DFT results

We ran HISS on H interstitial defect in a low-density amorphous InGaZnO$_4$ network (4.75 g cm⁻³) (number of atoms: 168, sample index: 3, Fermi level: CBM, reference: ½H$_2$) (remark: a learned potential made the glass; not checked against measurements; includes a lasting rearrangement of the glass) and found that its formation energy of a hydroxyl with two nearby trapped electrons at the most stable site in charge state -1 is -0.22 eV.